Simulation summary

gas-phase dissociative electron attachment e⁻ + AuMe(N2) → Au(N2) + CH3⁻
functional: ωB97M-V//ωB97X-D3(BJ)
remark: not checked against measurements; a ligand is only loosely held, with no true bond
thermochemical reaction threshold ΔE(0 K): 3.04 eV

a-InGaZnO₄ (6.9 OH/nm²), reaction Ru(tmm)(CO)3 → Ru(tmm)(CO)2* + CO (Ru(tmm)(CO)3 = tricarbonyl(trimethylenemethane)ruthenium), 10 Pa gas pressure, 1.16 nm² cell
functional: transition-state theory on HSE06-D3(BJ)//r2SCAN+rVV10
remark: r2SCAN+rVV10 missed its lab check on sticking probabilities; one patch of a glass that a learned potential made; the slab has a lower form; with estimated vibrations
lg(r_net / s⁻¹) per site, competing pathways excluded, T = 150 °C: -9.9
lg(r_net / s⁻¹) per site, competing pathways excluded, T = 250 °C: -8.1
lg(r_net / s⁻¹) per site, competing pathways excluded, T = 350 °C: -6.9
lg(r_net / s⁻¹) per site, competing pathways excluded, T = 450 °C: -6.0